First-principles data

Q: What does HSE06 ΔSCF on r2SCAN geometries give for the nearest metal to an H on metal at interstitial H (charge -1) in amorphous indium gallium oxide with an atomic In:Ga ratio of 2:1 (remark: not checked against measurements; a learned potential made the glass; some sites aren't minima in HSE06; some sites include a lasting rearrangement of the glass; most sites probably have a lower form)?
A: The 1σ spread of the Ga 2p core-level binding-energy shift over 11 sites where that atom is Ga is 0.22 eV.

Task: estimate the PBEsol on r2SCAN geometries result for manganese diffusion by exchange with a vacancy in titanium silicon carbide (Ti3SiC2) [P63/mmc, #194] (occupying the Si lattice site, associated with a missing Si atom).
Answer: magnetic moment of Mn at the transition state 2.50 μB

Task: estimate the HISS result for a phosphorus-on-carbon substitution adjacent to a hydrogen interstitial in 4H-silicon carbide [P63mc, #186] (cubic-like C lattice site (k), N↑ − N↓ = 1 at charge +1 and 0 at charge 0 (moments in μB), local-minimum but not lowest-energy structure at charge +1) (remark: one charge is never the lowest (negative U); such values missed their lab check).
Answer: E_rel (q = +1, from the q = 0 geometry) 0.57 eV, electron–phonon coupling strength (Huang–Rhys factor) in charge state +1, from the geometry of charge state 0 8.3, accepting-mode phonon energy ħΩ for charge state +1, along the +1/0 configuration coordinate 64 meV, E_rel (q = 0, from the q = +1 geometry) 0.89 eV, electron–phonon coupling strength (Huang–Rhys factor) in charge state 0, from the geometry of charge state +1 10 and accepting-mode phonon energy ħΩ for charge state 0, along the +1/0 configuration coordinate 85 meV

Q: What does HSE give for a chlorine-on-oxygen substitution adjacent to a niobium-on-zirconium substitution in m-zirconium dioxide (charge 0, spin 1, on the O site with 3 Zr at a mean 2.09 Å, about C1 symmetry, nucleus: O with 1 Nb at 2.11 Å and 3 Zr at 2.14 to 2.26 Å, 2.11 Å from the atom with the most spin)?
A: The principal component of A(¹⁷O) with the smallest absolute value is 0.21 MHz, the ¹⁷O A-tensor eigenvalue of intermediate magnitude is 5.15 MHz, the ¹⁷O A-tensor eigenvalue of largest magnitude is -5.63 MHz and the core correction A1c to the ¹⁷O Fermi-contact hyperfine coupling is 2.32 MHz.

Task: estimate the r2SCAN+rVV10 result for polar o-phase Hf0.5Zr0.5O2 (Pca2_1) doped with Mg on 3.12% of cation sites, with 1.56% of the O sites vacant for charge compensation and a further 1.56% vacant uncompensated (unstressed, one Zr16Hf15MgO62 SQS, uniform polarization inversion, polar → tetragonal → reversed polar).
Answer: volume per cation site (TS) 33.47 Å^3 and calculated band-gap energy (at the transition state) 1.7 eV

Task: estimate the rev-vdW-DF2 result for 6-atom Pd cluster on the clean buckled-dimer Si(100)-p(2×2) surface (lowest-energy isomer identified, without surface reaction) (remark: the same calculation in r2SCAN+rVV10 missed its lab check; an atom lies within the surface; includes the cost of raising sunken adatoms to the surface; the intact adatom is only metastable; a larger cell may hold a lower, longer shape; rests on an intact structure that is metastable against reacting with the surface; the flat form isn't level).
Answer: energy released per atom when isolated adatoms aggregate into the cluster (positive if exothermic) 0.25 eV and single-atom removal energy, referenced to an isolated adatom on the surface 0.28 eV

Task: estimate the GGA-PBEsol result for an isolated W atom on Rh(111) precovered with 1/4 monolayer of C (remark: not checked against measurements; the search for paths was incomplete; the adatom is metastable, as it's lower once it enters or rearranges the surface; it may sink or react before it hops; the added element's arrangement is assumed).
Answer: lowest-barrier direction's hop activation energy 1.328 eV

Task: estimate the GGA-PBEsol result for the step along [1-210] (that of faces tilted towards (10-10)) on the (10-11) surface of Co [P63/mmc] (unreconstructed, terrace ending in a close pair of planes, one layer high, from the vicinal (20-21) surface with terraces 8.0 Å wide, second lowest-energy edge termination in PBEsol, whose least coordinated atom is Co with 6 neighbours) (remark: the same calculation in r2SCAN+rVV10 missed its lab check; depends on the convention for the terraces' area, here their perpendicular projection).
Answer: step formation energy E_step per unit cell along the step 495 meV and step formation energy β per unit length 201.7 meV/Å